Calculated properties

Within r²SCAN, monoclinic ordered LaP0.8Sb0.2 (C2/m) (-1% biaxial strain in the (001) plane) is found to have a density of states within about 0.2 eV of the Fermi level of 0.109 states/eV per atom. tetragonal Fe2 Pb1 Si1 (P4/mmm) was studied in r²SCAN, where its density of states within about 0.2 eV of the Fermi level equals 0.674 states/eV per atom, its mean Fermi velocity equals 3.885 10⁵ m/s, its spin polarisation near the Fermi level equals -49.90 % and its largest spin moment on one atom equals 2.255 μB. Within WC, tetragonal Fe2 Mn1 Pd5 Pt2 (P4mm) is found to have a density of states within about 0.2 eV of the Fermi level of 1.004 states/eV per atom, a spin polarisation near the Fermi level of -25.35 % and a largest spin moment on one atom of 3.653 μB. Within vdW-DF, tetragonal Se2 V5 (I4/mmm) is found to have a density of states within about 0.2 eV of the Fermi level of 0.969 states/eV per atom. monoclinic N2 Ti1 V1 (C2/m) (+1.5% uniaxial strain along [001], other dimensions held) was studied in GGA-PBEsol, where its density of states within about 0.2 eV of the Fermi level equals 0.383 states/eV per atom, its energy relative to the unstrained cell equals 2.941 meV/atom and its uniaxial stress, positive in tension equals 7.295 GPa. monoclinic C4 Hf1 Ta3 (C2/m) was studied in WC, where its density of states within about 0.2 eV of the Fermi level equals 0.294 states/eV per atom. rhombohedral Hf2 Mn3 Re1 (R-3m) was studied in vdW-DF-C09, where its density of states within about 0.2 eV of the Fermi level equals 0.831 states/eV per atom, its spin polarisation near the Fermi level equals 29.31 % and its largest spin moment on one atom equals 1.204 μB. Within r²SCAN, monoclinic C3 Nb4 Ta1 V1 (Cm) is found to have a density of states within about 0.2 eV of the Fermi level of 0.375 states/eV per atom. Within OFR2, tetragonal Au1 Nb8 (I4/mmm) (+2% biaxial strain in the (001) plane) is found to have a density of states within about 0.2 eV of the Fermi level of 0.912 states/eV per atom. Cs2NbBr2I4 (I4/mmm) was studied in GGA-PBEsol, where its density of states within about 0.2 eV of the Fermi level equals 1.013 states/eV per atom. orthorhombic Ga1 N1 Nb3 (Cmcm) was studied in r²SCAN, where its density of states within about 0.2 eV of the Fermi level equals 0.466 states/eV per atom, its shear modulus (Hill average) equals 100.1 GPa, its Young's modulus (Hill average) equals 260.7 GPa, its Poisson's ratio (Hill average) equals 0.302, its longitudinal speed of sound in a polycrystal equals 6.525 km/s and its transverse speed of sound in a polycrystal equals 3.474 km/s. tetragonal Cu1 Ni6 W1 (P4/mmm) was studied in AM05, where its density of states within about 0.2 eV of the Fermi level equals 0.762 states/eV per atom. Within vdW-DF2, tetragonal Al3 Ni1 Ru2 (P4/mmm) (+1.6% uniaxial strain along [001], other dimensions held) is found to have a density of states within about 0.2 eV of the Fermi level of 0.534 states/eV per atom. Within GGA-PBEsol, CaBe2Ge2-type LaPt2Ge2 is found to have a density of states within about 0.2 eV of the Fermi level of 0.557 states/eV per atom. Within revTPSS, rhombohedral C1 Si8 Sn1 (R3m) (at 6 GPa) is found to have a density of states within about 0.2 eV of the Fermi level of 0.164 states/eV per atom. tetragonal C4 Hf1 P1 Ta4 (I4/mmm) was studied in LAK, where its density of states within about 0.2 eV of the Fermi level equals 0.312 states/eV per atom. Within optPBE-vdW, orthorhombic Co3 Cr2 Ir3 (Fmmm) (remark: doubtful) is found to have a density of states within about 0.2 eV of the Fermi level of 1.040 states/eV per atom, a spin polarisation near the Fermi level of 45.37 % and a largest spin moment on one atom of 1.893 μB. orthorhombic Hf1 Ni5 (Cmmm) was studied in HSEsol, where its density of states within about 0.2 eV of the Fermi level equals 0.390 states/eV per atom. Within GGA-PBEsol, La2HfRh4Ge3 (P-4m2) (-1% biaxial strain in the (100) plane) is found to have a density of states within about 0.2 eV of the Fermi level of 0.511 states/eV per atom, an energy relative to the unstrained cell of 2.326 meV/atom and a mean in-plane stress, positive in tension of -1.908 GPa. Within DFT-LDA, orthorhombic Nb3 V1 (Cmcm) (-3% uniaxial strain along [001], other dimensions held) is found to have a density of states within about 0.2 eV of the Fermi level of 1.449 states/eV per atom. Within r2SCAN+rVV10, tetragonal Cr2 N1 (P4_2/mnm) is found to have a density of states within about 0.2 eV of the Fermi level of 1.102 states/eV per atom and an energy relative to the P-31m structure of 75.31 meV/atom. rhombohedral Lu2 Se1 Sn1 (R-3m) was studied in r²SCAN, where its density of states within about 0.2 eV of the Fermi level equals 0.252 states/eV per atom, its mean Fermi velocity equals 5.501 10⁵ m/s, its shear modulus (Hill average) equals 36.22 GPa, its Young's modulus (Hill average) equals 91.10 GPa, its elastic constant C11 equals 96.36 GPa and its elastic constant C12 equals 39.36 GPa. Within LAK, tetragonal Nb1 W7 (P4/mmm) is found to have a density of states within about 0.2 eV of the Fermi level of 0.312 states/eV per atom. Within MS-B86bl, trigonal Pt1 Se2 Te2 Ti1 (P3m1) (+3% uniaxial strain along [1-100]) is found to have a density of states within about 0.2 eV of the Fermi level of 0.353 states/eV per atom. Within GGA-PBEsol, RuCo4Ni3 (Pmm2) is found to have a density of states within about 0.2 eV of the Fermi level of 1.253 states/eV per atom, a spin polarisation near the Fermi level of -33.79 %, a shear modulus (Hill average) of 128.2 GPa, a Young's modulus (Hill average) of 327.5 GPa, a largest spin moment on one atom of 1.743 μB and a Poisson's ratio (Hill average) of 0.277. Nb6MnAl (Pm-3) was studied in DFT-LDA, where its density of states within about 0.2 eV of the Fermi level equals 0.700 states/eV per atom. Within DFT-LDA, V4MnIr5 (P4/mmm) is found to have a density of states within about 0.2 eV of the Fermi level of 1.070 states/eV per atom, a spin polarisation near the Fermi level of 1.28 % and a largest spin moment on one atom of 0.892 μB. A sheet of TaPtSe2Te2 was studied in optB86b-vdW, where its density of states within about 0.2 eV of the Fermi level equals 0.553 states/eV per atom. Within MS-PBEl, LuCo (R-3m) is found to have a density of states within about 0.2 eV of the Fermi level of 0.971 states/eV per atom, a mean Fermi velocity of 3.629 10⁵ m/s, a spin polarisation near the Fermi level of -39.55 %, a largest spin moment on one atom of 1.435 μB and an energy relative to the Cmcm structure of 373.6 meV/atom. tetragonal Au2 La1 Pb1 Zn1 (P4/nmm) was studied in optB88-vdW, where its density of states within about 0.2 eV of the Fermi level equals 0.304 states/eV per atom. Within GGA-PBEsol, orthorhombic In3 Ni5 (Cmmm) (+1.6% biaxial strain in the (010) plane, other dimensions held) is found to have a density of states within about 0.2 eV of the Fermi level of 0.596 states/eV per atom, an energy relative to the unstrained cell of 7.175 meV/atom and a mean in-plane stress, positive in tension of 4.999 GPa. tetragonal Pb2 Ti1 Zn1 (P4/mmm) was studied in HSE, where its density of states within about 0.2 eV of the Fermi level equals 0.475 states/eV per atom, its shear modulus (Hill average) equals 19.44 GPa, its Young's modulus (Hill average) equals 53.35 GPa, its elastic constant C11 equals 103.4 GPa, its elastic constant C12 equals 38.94 GPa and its elastic constant C13 equals 56.78 GPa.